Calculated properties

Compound & Symmetry & Functional & Remark & Formation energy [eV/atom] \\
\hline
RuMo$_3$Nb$_4$ & #47 & r2SCAN & - & -0.22 \\
As2Se3S & Cm & r2SCAN+D3(BJ) & - & -0.10 \\
TiTaN & #129 & MACE-MPA-0 (machine-learned potential) & - & -0.85 \\
SnLi$_2$S$_2$Se & #36 & BEEF-vdW & - & -0.96 \\
Cu$_2$SnBaP$_2$ & #164 & SevenNet-0 (machine-learned potential) & - & -0.40 \\
InSH & Pm & LDA & doubtful: it includes the strain energy of another functional's geometry & -0.39 \\
MnNi$_3$Y$_2$Ge$_4$ & #115 & r2SCAN & - & -0.70 \\
In$_9$LaCa$_2$ & #139 & r2SCAN & - & -0.46 \\
GaLa & #221 & HSE06 & - & -0.64 \\
BaHfBi2O8 & C2/m & PBEsol & - & -1.81 \\
VHf$_2$Se$_3$Te$_3$ & #156 & SevenNet-l3i5 (machine-learned potential) & doubtful: it includes the strain energy of another functional's geometry & -0.85 \\
Cu4Rh2NiAl7 & C2/m & PBEsol & - & -0.54 \\
Cu$_5$CoPt$_4$ & #12 & SevenNet-l3i5 (machine-learned potential) & - & -0.12 \\
KP$_6$ & #221 & N12 & - & 0.51 \\
Al$_8$NbTi$_3$ & #8 & rev-vdW-DF2 & doubtful: it includes the strain energy of another functional's geometry & -0.42 \\
NiZr$_8$ & #139 & MACE-MPA-0 (machine-learned potential) & - & 0.00 \\
Re2GaC & C2/m & PET-OMAD-S (machine-learned potential) & - & 0.28 \\
In7AlN8 & Amm2 & vdW-DF3-opt1 & doubtful: it includes the strain energy of another functional's geometry & -0.25 \\
Ag$_2$LiCl$_3$ & #63 & r2SCAN & - & -1.09 \\
TaNi3 & Pmmn & PBEsol & - & -0.38 \\
Mo3Pt5 & Pbam & SevenNet-0 (machine-learned potential) & - & -0.34 \\
GaNaP & #12 & PET-OMat-S (machine-learned potential) & - & -0.40 \\
Ni2Fe2Co3 & R3m & PBEsol & - & 0.03 \\
NbY$_3$O$_7$ & #63 & PBEsol & - & -3.41 \\